DFT results

r²SCAN+SOC run on LaPdBi2 (P4/nmm) finished: density of states N(E) averaged over approximately E_F ± 0.2 eV = 0.601 states/eV per atom
r2SCAN run on CuMo15N16 (P3m1) finished: a = 5.749 Å, cell parameter along the c axis = 11.21 Å
vdW-DF-C09 run on FePd3Cu (Cmcm), (001)-oriented surface, 7.7 Å thin film (remark: doubtful: it includes the strain energy of another functional's geometry) finished: specific surface energy = 2.3 J/m^2
PBEsol run on Mo2PtC (P-3m1), carbon-site sulfur, 1 out of 9 finished: density of states N(E) averaged over approximately E_F ± 0.4 eV = 0.741 states/eV per atom
PET-OMAD-S (machine-learned potential) run on Y3GeTe2 (P-3m1) finished: C44 = 54.01 GPa, ν_VRH = 0.271, isotropic aggregate V_P = 4.258 km s⁻¹, S-wave velocity of the polycrystalline material = 2.388 km s⁻¹, θ_D from the mean sound velocity = 263.7 K
r²SCAN+D4 run on MgB2F8 (C2/m), neutral fluorine-site vacancy (site 1 of 3), relative to the pure elements, supercell of 33 atoms finished: formation enthalpy = 6.8 eV
HSE06 run on Ca4N2ClI (R-3m), (11-20) surface, 3.7 Å film finished: valence band maximum below the vacuum level = 3.6 eV
PBEsol+SOC run on MgCo2Sn (P4/mmm) finished: density of states N(E) averaged over approximately E_F ± 0.4 eV = 0.703 states/eV per atom